* InGeSbTe3 (P3m1): r2SCAN meta-GGA enthalpy of formation -0.13 eV/atom
* Hf4ZnSnC2 (P-6m2): LDA+SOC (remark: doubtful: it includes the strain energy of another functional's geometry) enthalpy of formation -0.72 eV/atom
* trigonal Sn3Ge8Si (P3m1, no. 156): r2SCAN meta-GGA enthalpy of formation 0.09 eV/atom
* tetragonal K2SCl4Br2 (I4/m, no. 87): GGA-PBEsol enthalpy of formation -1.04 eV/atom
* Ag2CdPbTe4 (I-42m): DFT-LDA (remark: doubtful: it includes the strain energy of another functional's geometry) enthalpy of formation -0.06 eV/atom
* ZrPdCuSn (F-43m): HSE06 hybrid DFT enthalpy of formation -0.62 eV/atom
* LaRhPt (Imma): GGA-PBEsol enthalpy of formation -0.90 eV/atom
* orthorhombic ordered Rb0.6Na0.4I (Immm, no. 71): SevenNet-l3i5+D3(BJ) (machine-learned potential) enthalpy of formation -1.64 eV/atom
* monoclinic ordered La2Te0.5Se1.5S (Pm, no. 6): DFT-LDA (remark: doubtful: it includes the strain energy of another functional's geometry) enthalpy of formation -1.81 eV/atom
* tetragonal NiCuTe (P4/nmm, no. 129): GGA-PBEsol enthalpy of formation -0.09 eV/atom
* tetragonal Li2HgSe2 (I4/mmm, no. 139): r2SCAN meta-GGA enthalpy of formation -0.85 eV/atom
* monoclinic Rb2HOCl (P21/m, no. 11): MACE-MPA-0 (machine-learned potential) enthalpy of formation -1.67 eV/atom
* rhombohedral AgTaF6 (R-3m, no. 166): SevenNet-l3i5 (machine-learned potential) enthalpy of formation -2.75 eV/atom
* ZrTa2CN2 (I4mm): DFT-LDA (remark: doubtful: it includes the strain energy of another functional's geometry) enthalpy of formation -1.35 eV/atom
* trigonal Nb2Ta2CN3 (P3m1, no. 156): optB88-vdW (remark: doubtful: it includes the strain energy of another functional's geometry) enthalpy of formation -1.10 eV/atom
* trigonal ordered Sn0.6Ge0.4Se2 (P-3m1, no. 164): rVV10 enthalpy of formation -0.20 eV/atom